Calculated properties

cubic Mo (space group Im-3m), migration of the F interstitial by PBEsol on rescaled r2SCAN geometries (remark: not checked against measurements) => migration barrier for diffusion in three dimensions (without zero-point energy) 0.21 eV, migration barrier for diffusion in three dimensions (with zero-point energy from r2SCAN) 0.19 eV
gas-phase fragmentation of the AsOBr⁻ anion to AsBr⁻ and atomic oxygen by ωB97M-V//ωB97X-D3(BJ) (remark: not checked against measurements) => dissociation energy at 0 K 5.48 eV
gaseous NiCl(AsH3), name: (arsine)chloronickel by ωB97M-V//ωB97X-D3(BJ) (remark: not checked against measurements) => adiabatic electron affinity (the anion is rearranged) 1.64 eV
splitting of C2H5* into CH3* and CH2* on the tetragonal WSi2(112) surface with silicon as the outermost layer by harmonic transition-state theory on rev-vdW-DF2 (remark: this method missed its lab check on barriers; the surface itself rearranges) => log10 of the backward rate constant in s⁻¹ (300 °C, per site at unit coverages) -9.4
tetragonal (P42/nmc) ZrO2 doped with Ca on 3.12% of the cation sites, with compensating vacancies on 1.56% and uncompensated vacancies on 1.56% of the O sites, fully relaxed, single Zr31CaO62 SQS by r2SCAN+rVV10 (remark: not checked against measurements) => Hill bulk modulus 188 GPa, Hill shear modulus 72 GPa
the reaction CH2* → CH* + H* on Ir(111) precovered with 3.9 C per nm², 1.03 nm² cell by rev-vdW-DF2 (remark: this method missed its lab check on clean surfaces' barriers; an adsorbed state may be short-lived; the search may have missed a lower arrangement of the layer) => activation barrier from the adsorbed reactant 0.06 eV
trigonal V2N (space group P-31m), migration of the W interstitial by RPBE on r2SCAN geometries (remark: not checked against measurements; a lower path may be missing) => migration barrier (within the (001) plane) 1.81 eV, solution energy at the highest saddle (against bulk W) 8.08 eV, migration barrier as a true interstitial, never resting on a host atom's site 2.21 eV
gaseous TiEtCl2, name: dichloro(ethyl)titanium by PBE0-D3(BJ)//ωB97X-D3(BJ) (remark: not checked against measurements) => vertical ionization energy 7.82 eV, adiabatic ionization energy 7.60 eV, vertical electron affinity 0.86 eV, adiabatic electron affinity (the anion is rearranged) 1.41 eV, anion vertical detachment energy (the anion is rearranged) 1.87 eV